First-principles data

## Mg at the [12̄10](101̄2) STGB in hcp Ru (tilt axis [12̄10], boundary plane (101̄2)), substitutional at a Ru site 2.9 Å from the GB plane, one solute per 0.69 nm²
r²SCAN results
remark: this method missed its lab check
segregation energy from a substitutional site in bulk Ru (negative if bound): -0.23 eV